DFT results

Task: estimate the r2SCAN meta-GGA result for trigonal MgNiTe$_2$ (P$\bar{3}$m1, No. 164).
Answer: G 28 GPa and E 73 GPa

Q: What does r2SCAN meta-GGA give for Sc2RuCd (P4/mmm)?
A: The G is 44 GPa and the E is 115 GPa.

Task: estimate the r2SCAN+U+rVV10 result for triclinic Fe$_7$Ti$_5$O$_{18}$ (P1, No. 1).
Answer: G 72 GPa and E 192 GPa

Q: What does r2SCAN meta-GGA give for cubic Cu$_3$Ru$_4$O$_{12}$ (Im$\bar{3}$, No. 204)?
A: The G is 109 GPa and the E is 284 GPa.

Task: estimate the r2SCAN+rVV10 result for Cu2InAlS4 (I-4).
Answer: G 31 GPa and E 83 GPa

Q: What does r2SCAN+rVV10 give for zinc-blende GaBi (F$\bar{4}$3m, No. 216)?
A: The G is 24 GPa and the E is 61 GPa.

Task: estimate the r2SCAN meta-GGA result for monoclinic CrTiTe$_4$ (C2/m, No. 12).
Answer: G 13 GPa and E 32 GPa

Q: What does r2SCAN+U give for orthorhombic Li$_6$Fe$_2$O$_7$ (P2$_1$2$_1$2, No. 18)?
A: The G is 34 GPa and the E is 89 GPa.

Task: estimate the r2SCAN meta-GGA result for MnCo3Ga4 (P4/mmm).
Answer: G 72 GPa and E 185 GPa

Task: estimate the r2SCAN meta-GGA result for Mg4TiN4 (Cmcm).
Answer: G 62 GPa and E 162 GPa

Q: What does r2SCAN meta-GGA give for hexagonal InGaSe$_3$ (P6$_1$, No. 169)?
A: The G is 17 GPa and the E is 42 GPa.

Q: What does r2SCAN+U+rVV10 give for tetragonal Ba$_2$CuScO$_4$ (P4/mmm, No. 123)?
A: The G is 38 GPa and the E is 100 GPa.

Task: estimate the r2SCAN meta-GGA result for triclinic Pb$_3$(BO$_3$)$_2$ (P$\bar{1}$, No. 2).
Answer: G 12 GPa and E 32 GPa

Q: What does r2SCAN+rVV10 give for orthorhombic YPdGa (Pnma, No. 62)?
A: The G is 29 GPa and the E is 80 GPa.

Task: estimate the r2SCAN+rVV10 result for monoclinic Na$_4$PbSi$_2$Se$_6$ (C2, No. 5).
Answer: G 19 GPa and E 48 GPa

Q: What does r2SCAN meta-GGA give for Sr3(BO3)2 (R-3c)?
A: The G is 21 GPa and the E is 57 GPa.

Q: What does DFT (PBEsol) give for tetragonal ordered Hf$_{0.8}$Zr$_{0.2}$N (I4/m, No. 87)?
A: The G is 165 GPa and the E is 413 GPa.

Task: estimate the r2SCAN+rVV10 result for triclinic V$_2$Si$_2$O$_7$ (P$\bar{1}$, No. 2).
Answer: G 80 GPa and E 208 GPa

Q: What does r2SCAN+rVV10 give for monoclinic Cd$_2$Zn$_2$Te$_3$Se (C2, No. 5)?
A: The G is 19 GPa and the E is 51 GPa.

Task: estimate the r2SCAN+U result for cubic SrMnO$_3$.
Answer: G 129 GPa and E 314 GPa

Q: What does r2SCAN meta-GGA give for triclinic Li$_5$Ti$_8$O$_{16}$ (P1, No. 1)?
A: The G is 99 GPa and the E is 248 GPa.

Task: estimate the r2SCAN meta-GGA result for tetragonal ordered ZnSe$_{0.8}$S$_{0.2}$ (I$\bar{4}$, No. 82).
Answer: G 31 GPa and E 81 GPa

Task: estimate the r2SCAN meta-GGA result for YNi2B2C (I4/mmm).
Answer: G 82 GPa and E 215 GPa

Q: What does r2SCAN meta-GGA give for tetragonal Sc$_2$IrIn (P4/mmm, No. 123)?
A: The G is 54 GPa and the E is 137 GPa.

Task: estimate the r2SCAN meta-GGA result for orthorhombic LaNiSi$_2$ (Cmcm, No. 63).
Answer: G 71 GPa and E 177 GPa

Q: What does r2SCAN+rVV10 give for monoclinic BaBiO3 (C2/m)?
A: The G is 44 GPa and the E is 119 GPa.

Task: estimate the r2SCAN+rVV10 result for tetragonal ordered GeTe$_{0.8}$Se$_{0.2}$ (I4/mmm, No. 139).
Answer: G 45 GPa and E 105 GPa

Q: What does r2SCAN meta-GGA give for Sb3O3Se (R-3)?
A: The G is 22 GPa and the E is 49 GPa.

Task: estimate the r2SCAN+U result for rhombohedral Tl$_2$Ni$_3$F$_8$ (R$\bar{3}$m, No. 166).
Answer: G 14 GPa and E 36 GPa

Task: estimate the r2SCAN meta-GGA result for Cr5S8 (C2/m).
Answer: G 45 GPa and E 112 GPa

Q: What does r2SCAN+rVV10 give for rhombohedral Gd$_2$H$_4$S (R$\bar{3}$m, No. 166)?
A: The G is 64 GPa and the E is 155 GPa.

Q: What does r2SCAN meta-GGA give for orthorhombic La$_2$Cu$_2$Al (Immm, No. 71)?
A: The G is 16 GPa and the E is 44 GPa.